Calculated properties

[SOGGA] Ga2HfMo5 [P-4m2]: energy of formation = -0.20 eV/atom
[LDA] HfMoSn [I4mm]: energy of formation = -0.22 eV/atom